Calculated properties

Calculations on Co5GaAl4 (P4/mmm) with DFT (PBEsol) yield a compression modulus of 196 GPa.
With DFT (PBEsol), we obtain for Ag<sub>2</sub>Cu<sub>2</sub>Zn (R-3m, No. 166) a compression modulus of 131 GPa.
Calculations on NaCa<sub>2</sub>AlSe<sub>4</sub> (I-42m, No. 121) with DFT (PBEsol) yield a density of 3.251 g cm⁻³, an average nearest-neighbor distance ⟨d<sub>NN</sub>⟩ of 2.579 Å, an a-axis lattice constant of 7.049 Å, a length of lattice vector c of 9.171 Å and an average nearest-neighbor distance at the 4-coordinate Ca site of 2.805 Å.
Calculations on V<sub>7</sub>Ru (I4/mmm, No. 139) with DFT (r2SCAN) yield a density of 7.217 g cm⁻³, an average nearest-neighbor distance ⟨d<sub>NN</sub>⟩ of 2.551 Å, an a-axis lattice constant of 4.211 Å, a length of lattice vector c of 11.88 Å and an average nearest-neighbor distance at the 8-coordinate Ru site of 2.576 Å.